DFT results

Formula  Space group  Case  Theory  Result  measured
mercury sulfide  Pnma  -  rev-vdW-DF2  crystallographic density Dx 7.69 g/cm³; energy above the lowest-energy combination of other phases 27 meV per atom  HgS (cinnabar, P3121): density 8.12 g/cm³ (293 K)
Ba1 La3 Sb2  P4/nmm  -  r2SCAN+rVV10  crystallographic density Dx 6.30 g/cm³; cohesive energy (E_coh) 4.49 eV per atom; DOS at the Fermi level 0.83 per eV per atom  -
Rb5Na2Ag8V5O20  I-4  -  r2SCAN+rVV10  crystallographic density Dx 5.14 g/cm³; energy above the lowest-energy combination of other phases 20 meV per atom; cohesive energy (E_coh) 4.62 eV per atom  -
Ca1 Mg4 Se5  I4/m  -  r2SCAN+rVV10  crystallographic density Dx 4.12 g/cm³; energy above the lowest-energy combination of other phases 23 meV per atom; cohesive energy (E_coh) 3.92 eV per atom  -
Ba1 Os1 Sc2  P4/nmm  -  DFT (r2SCAN)  crystallographic density Dx 5.06 g/cm³; cohesive energy (E_coh) 4.78 eV per atom; DOS at the Fermi level 0.56 per eV per atom  -
Re1 Si10 W4  I4/mmm  -  DFT (r2SCAN)  crystallographic density Dx 9.98 g/cm³; energy above the lowest-energy combination of other phases 38 meV per atom; cohesive energy (E_coh) 6.03 eV per atom; DOS at the Fermi level 0.19 per eV per atom  -
Hf9 Mg6 N16  I-42m  -  hybrid DFT (HSE06)  crystallographic density Dx 9.11 g/cm³; energy above the lowest-energy combination of other phases 20 meV per atom  -
Ag11V12IF72  Cm  no spin  DFT (r2SCAN)  crystallographic density Dx 3.86 g/cm³; cohesive energy (E_coh) 4.12 eV per atom  -
Lu1 Sb4 Sc3  Pm-3m  -  DFT (r2SCAN)  crystallographic density Dx 6.30 g/cm³; energy above the lowest-energy combination of other phases 11 meV per atom; cohesive energy (E_coh) 4.44 eV per atom; DOS at the Fermi level 0.14 per eV per atom  -
Fe3 Sb2 Ti2  R3m  -  DFT (r2SCAN)  crystallographic density Dx 7.89 g/cm³; energy above the lowest-energy combination of other phases 101 meV per atom; cohesive energy (E_coh) 4.29 eV per atom; DOS at the Fermi level 0.20 per eV per atom  -
InTaF6  R-3m  -  DFT (r2SCAN)  crystallographic density Dx 5.03 g/cm³; energy above the lowest-energy combination of other phases 6 meV per atom; cohesive energy (E_coh) 5.08 eV per atom  -
Be1 Ga2 O4  Pnma  -  r2SCAN+rVV10  crystallographic density Dx 5.63 g/cm³; energy above the lowest-energy combination of other phases 1 meV per atom; cohesive energy (E_coh) 5.45 eV per atom  -
Gd1 Sn3  Pm-3m  -  DFT (r2SCAN)  crystallographic density Dx 8.19 g/cm³; energy above the lowest-energy combination of other phases 46 meV per atom; cohesive energy (E_coh) 3.87 eV per atom; DOS at the Fermi level 0.58 per eV per atom  -
Al1 Mg1 Rb1 S3  C222₁  -  r2SCAN+rVV10  crystallographic density Dx 2.45 g/cm³; energy above the lowest-energy combination of other phases 174 meV per atom; cohesive energy (E_coh) 4.02 eV per atom  -
CaZrO3  R3c  -  DFT (r2SCAN)  crystallographic density Dx 4.50 g/cm³; energy above the lowest-energy combination of other phases 12 meV per atom; cohesive energy (E_coh) 6.84 eV per atom  CaZrO3 (perovskite type, Pnma): density 4.621 g/cm³ (X-ray cell volume)
barium superoxide  C2/m  spin polarisation off  r2SCAN+rVV10  crystallographic density Dx 4.88 g/cm³; cohesive energy (E_coh) 4.02 eV per atom  -
Al2 O6 Te1  Pnma  -  DFT (r2SCAN)  crystallographic density Dx 5.25 g/cm³; energy above the lowest-energy combination of other phases 44 meV per atom; cohesive energy (E_coh) 5.28 eV per atom  -
Ni3Al2Si3  R-3m  -  DFT (r2SCAN)  crystallographic density Dx 5.06 g/cm³; energy above the lowest-energy combination of other phases 11 meV per atom; cohesive energy (E_coh) 4.91 eV per atom; DOS at the Fermi level 0.18 per eV per atom  -
Cu1 N4 O12 Pd1  P2₁  -  r2SCAN+U+rVV10  crystallographic density Dx 2.98 g/cm³; energy above the lowest-energy combination of other phases 19 meV per atom  -
Al19 As20 Sc1  P-4  -  DFT (r2SCAN)  crystallographic density Dx 3.69 g/cm³; energy above the lowest-energy combination of other phases 36 meV per atom; cohesive energy (E_coh) 3.88 eV per atom  -
Bi4 O7  P-1  -  DFT (r2SCAN)  crystallographic density Dx 9.15 g/cm³; energy above the lowest-energy combination of other phases -13 meV per atom; cohesive energy (E_coh) 3.83 eV per atom  -
Cu2 Mo4 O13  P-1  -  DFT (r2SCAN)  crystallographic density Dx 4.51 g/cm³; energy above the lowest-energy combination of other phases 21 meV per atom; cohesive energy (E_coh) 5.35 eV per atom  -
C1 Ta1 Ti1  P2₁/m  -  DFT (r2SCAN)  crystallographic density Dx 9.89 g/cm³; energy above the lowest-energy combination of other phases 36 meV per atom; cohesive energy (E_coh) 7.45 eV per atom; DOS at the Fermi level 0.72 per eV per atom  -
Ca27 Po2 S25  Immm  -  DFT (r2SCAN)  crystallographic density Dx 2.96 g/cm³; energy above the lowest-energy combination of other phases 31 meV per atom; cohesive energy (E_coh) 4.86 eV per atom  -